Computed values

At the TASK on r²SCAN geometries level, β-Ga2O3 (C2/m) with Sn on 4.17% of the Ga sites (1.6×10²¹ cm⁻³) (periodic array of neutral dopants, site beside 6 O, at the undoped r2SCAN lattice, site symmetry m, no spin-orbit coupling) (remark: the same calculation in HSE06 missed its lab check) shows an optical effective mass along a of the undoped host in the rigid-band approximation at the same electron concentration of 0.517 m0, an optical effective mass along b of the undoped host in the rigid-band approximation at the same electron concentration of 0.482 m0 and a c*-axis optical effective mass of the pure host with the Fermi level rigidly shifted to give the same electron density of 0.480 m0. According to rev-vdW-DF2, on Mo(110), the step Mo(CH3C(O)CC(CH3)O)(a) → Mo(a) + CH3C(O)CC(CH3)O(a) has a Mo-O separation at the saddle point for the dissociating bond of 2.61 angstrom, a rigid-slab imaginary frequency at the first-order saddle point, given as a positive number of 85 cm⁻¹, a net charge on the adsorbate at the saddle point (Bader partitioning) of -1.58 e and a change in forward activation energy on including zero-point energy of -0.02 eV. According to DD-RSH-CAM, an interstitial Si atom (Si_i) in trigonal YOF (remark: a lower state may be missing; the guest may have taken a host atom's site; the host's gap may be too wide; this method missed its lab check) has a (4+/2+) transition level above the valence band of 5.02 eV and a (4+/2+) transition level below the conduction band of 3.51 eV. According to HSE06-D3(BJ)//r²SCAN+rVV10, the etch step *TiF2 + HCl(g) → *TiF2-Cl + H (on 1 O) (HCl splitting its H-Cl bond) on F-terminated rutile TiO2(110) with terminal and bridging fluorine densities of 5.2 and 5.2 nm⁻², respectively (initial bonds (Å) of one Ti at the site: O 1.86, O 1.90, O 1.90, O 2.02, F 1.97, F 1.97, cell area (nm²): 1.15) (remark: not checked against measurements; a lower path may exist; a surface atom is also pulled from its site; sensitive to the slab's thickness; the surface is metastable, as it has a lower form) has an intrinsic barrier from the adsorbed state of 1.46 eV, an apparent activation barrier relative to the separated reactants of 1.21 eV, an energy barrier for the back reaction of 0.39 eV and an overall activation barrier (maximum energy increase from any state to a subsequent one) of 1.46 eV. At the ωB97M-V//ωB97X-D3(BJ) level, the gas-phase dissociative electron attachment e⁻ + MoMe(CO)2 → Mo(CO)2 + CH3⁻ (remark: not checked against measurements; a ground state's spin is unsure) shows a 0 K thermochemical threshold energy of 2.53 eV. At the ωB97M-V//ωB97X-D3(BJ) level, the gas-phase ligand exchange NbH3Cp2 + Al(CH3)3 → NbH2(CH3)Cp2 + AlH(CH3)2 shows a transmission coefficient κ (Eckart tunneling, highest TS, 100 °C) of 1.1, a transmission coefficient κ (Eckart tunneling, highest TS, 200 °C) of 1, a transmission coefficient κ (Eckart tunneling, highest TS, 300 °C) of 1 and a transmission coefficient κ (Eckart tunneling, highest TS, 400 °C) of 1. At the HSE06 level, Pca2₁ Hf0.5Zr0.5O2 with 12.5% Al on cation sites and 6.25% F on anion sites (fully relaxed, single Hf14Zr14Al4O60F4 SQS) (remark: not checked against measurements; a more distorted form of the stress-free polar phase is lower) shows a lattice constant a of 5.296 angstrom, a lattice constant b of 4.993 angstrom and a cell length c of 5.068 angstrom. According to LAK on r²SCAN geometries, a Ga atom (bonded to 4 O; 2.81 Å from the defect) at an O vacancy holding two H (charge 0; as two H on metals; the missing O was bonded to 3 Ga; nearest metals Ga at 1.6 Å, Ga at 2.0 Å, Ga at 2.1 Å, Ga at 3.5 Å and Ga at 3.5 Å) in a-Ga-Zn-O (cation ratio Ga:Zn = 5:1) (remark: such values missed their lab check; a learned potential made the glass) has a ⁷¹Ga C_Q of 11.8 MHz. According to HSE06, a S substitutional on O (S_O) in cubic In2O3 (Δμi = 0 for all elements, relative to the elemental phases) (remark: not checked against measurements) has a midgap formation energy of 2.62 eV, a thermodynamically stable charge state at EF = E_VBM + Eg/2 of 2 e, a formation energy at the VBM for charge state +4 of -2.29 eV, a formation energy at the VBM for charge state +2 of 0.02 eV and a formation energy at the VBM for charge state 0 of 3.10 eV. At the ωB97M-V//ωB97X-D3(BJ) level, WBr5⁻(g) → WBr4(g) + Br⁻(g) (remark: not checked against measurements) shows a 0 K dissociation energy of 2.30 eV. According to transition-state theory on r²SCAN+rVV10, the reaction O-H* + Ru(EtCp)(dmpd) → O-Ru(EtCp)* + Hdmpd (Ru(EtCp)(dmpd) = (2,4-dimethylpentadienyl)(ethylcyclopentadienyl)ruthenium) on amorphous SiO2 surface with an OH density of 4.1 nm⁻² (surface cell area 1.45 nm², p = 10 Pa) (remark: not checked against measurements; one patch of a glass that a learned potential made; the slab has a lower form) has an activation energy from the local Arrhenius slope for gaseous product desorption at 250 °C of 1.76 eV, a log10 of the attempt frequency for desorption of the volatile product in s⁻¹ at 250 °C of 19.6 and a log10 of the rate coefficient for desorption of the gaseous product in s⁻¹ at 250 °C of 2.7. At the r2SCAN level, a Zn atom (neighbours O at 1.96, 1.96 and 2.08 Å; H at 1.67 Å; nearest metal Zn at 2.76 Å; 1.67 Å from the defect) at an O vacancy holding two H (charge +2; as one H on metal and a hydroxyl; the missing O was bonded to 1 In and 3 Zn; nearest metals Zn at 2.0 Å, Zn at 2.3 Å, Zn at 2.4 Å, In at 2.4 Å and Zn at 3.2 Å) in amorphous In-Zn oxide (In:Zn = 1:3) (remark: such values missed their lab check; a learned potential made the glass) shows a ⁶⁷Zn quadrupolar coupling constant C_Q of 16.9 MHz and an asymmetry parameter of the nuclear quadrupole interaction of 0.06. At the LDA on r²SCAN geometries level, the embedded four-layer slab with hexagonal stacking on (111) in cubic beryllium telluride (BeTe) (F-43m, #216) (for the two interfaces together) (remark: not checked against measurements) shows a fault energy per unit area of 39.6 mJ/m². At the r²SCAN+SOC + a Boltzmann size-effect model level, trigonal Pd2In3 intermetallic (P-3m1, #164) (monocrystalline, zero surface specularity, mean over crystallographic orientations) (remark: not checked against measurements; its bulk resistivity comes from a calculation that missed its lab check) shows a resistivity at 295 K for a film thickness of 5 nm of 23.4 μΩ-cm, a resistivity at 295 K for a film thickness of 10 nm of 16.7 μΩ-cm, a resistivity at 295 K for a film thickness of 20 nm of 13.0 μΩ-cm and a resistivity at 295 K for a film thickness of 50 nm of 10.6 μΩ-cm. According to ωB97M-V//ωB97X-D3(BJ), the gas-phase oxidative addition Ru(CH2CHCHCH2)(CO)2 + HCl → RuH(CH2CHCHCH2)Cl(CO)2 (remark: this method missed its lab check on transition metals' reaction enthalpies; a species has a lower, rearranged form; the path may end in a higher isomer of the product) has a ΔH of reaction at 298 K of -105.4 kJ/mol, a reaction Gibbs free energy (T = 100 °C, p = 1 bar) of -48.8 kJ/mol, a reaction Gibbs free energy (T = 200 °C, p = 1 bar) of -33.4 kJ/mol, a reaction Gibbs free energy (T = 300 °C, p = 1 bar) of -18.1 kJ/mol and a reaction Gibbs free energy (T = 400 °C, p = 1 bar) of -2.8 kJ/mol. At the r²SCAN+rVV10 level, one CH4 molecule in hydrogenated amorphous SiCN with 39 atomic percent hydrogen (simulated as Si36N22C28H54) (at the bottleneck of one cell, ring of 12 Si, 5 C and 7 N atoms, centered 1.4 Å from the nearest atom of the unperturbed glass, shortest contact H–H 1.85 Å) (remark: not checked against measurements; the glass is a bond-switching model) shows a permeation activation energy EP (maximum along the most favorable pathway through the glass, measured from the free gas) of 1.80 eV, an activation energy for diffusion, from the most stable site to the top of the easiest path through the glass of 2.16 eV and a zero-point energy correction to the permeation barrier of 0.15 eV.